Computed values

r2SCAN gives Ni2Si (space group Pnma) (Co2Si-type structure, axes b < a < c, in tension along [001], other stresses relaxed) a distance between the Ni-Si neighbours that the load stretches most (at 12.5% tensile strain) of 2.851 Å, a distance between the Ni-Si neighbours that the load stretches most (at 15% tensile strain) of 2.951 Å, a distance between the Ni-Si neighbours that the load stretches most (at 17.5% tensile strain) of 3.033 Å, a distance between the Ni-Si neighbours that the load stretches most (at 18.3% tensile strain) of 3.070 Å, a distance between the Ni-Si neighbours that the load stretches most (at 18.8% tensile strain) of 3.062 Å and a distance between the Ni-Si neighbours that the load stretches most (at 19.1% tensile strain) of 3.052 Å.